Task: estimate the HSE06 result for the (110) rock-salt indium monoarsenide surface (12.0 Å film).
Answer: calculated band gap 0.0 eV
Experiment gives bulk InAs (sphalerite, F-43m) a band gap of 0.36 eV (at Γ).

Task: estimate the MACE-MPA-0 (machine-learned potential) result for the (110) Cr1 Nb3 surface (No. 225) (9.0 Å film).
Answer: surface energy per unit area 2.1 J/m²

Q: What does HSE12 give for the (001) α-cristobalite beryllium difluoride surface (No. 92) (5.0 Å film) (remark: doubtful: it includes the strain energy of another functional's geometry)?
A: The surface energy per unit area is 0.7 J/m².

Task: estimate the PBEsol+DMFT result for a neutral missing Rh atom (VRh) in Cr1 Ir2 Rh1 (No. 123) (32-atom cell).
Answer: largest persistent d-electron local moment in the paramagnet 1.457 μB and largest instantaneous d-shell magnetic moment 2.498 μB

Task: estimate the r2SCAN result for Ag3 Al1 Ca2 Ga4 (No. 115).
Answer: cell parameter a 4.184 angstrom and lattice parameter c 11.57 angstrom

Task: estimate the MS1 result for a neutral Zr vacancy in Zr2VNi3 (R-3m) (24-atom cell, from the pure elements) (remark: doubtful: it includes the strain energy of another functional's geometry).
Answer: formation enthalpy 1.4 eV

Q: What does r2SCAN+rVV10 give for As2 Co2 Fe1 Mn1 (No. 26) (remark: doubtful: it includes the strain energy of another functional's geometry)?
A: The E_f is -0.2 eV per atom.

Task: estimate the r2SCAN result for Al8 As5 P1 Sb2 (No. 6).
Answer: cell parameter a 9.988 angstrom, b lattice parameter 4.086 angstrom and lattice parameter c 10.01 angstrom

Task: estimate the SCAN+rVV10 result for Au substituting for Pd (4-fold site) in Y2Pd3RhGe4 (C222) (1 in 9).
Answer: DOS near EF (about ±0.4 eV) 0.471 states/eV per atom

Task: estimate the PBEsol result for a slab model of the (001) surface of Ba1 Ge1 Ni1 (about 8 Å thick (on the ordered crystal's own axes), with Sn for the outermost Ge).
Answer: E_vac − EF 4.3 eV

Task: estimate the r2SCAN result for a neutral missing Mn atom (Va_{Mn}) (site 1 of 3) in Co1 Mn3 Si2 V2 (No. 160) (32-atom cell).
Answer: mean outward relaxation of the nearest neighbours around the defect -0.071 angstrom and maximum host-atom displacement 0.099 angstrom

Q: What does r2SCAN give for the (0001) Ti3 W4 surface (No. 166) (12.7 Å film)?
A: The E_vac − EF is 4.5 eV.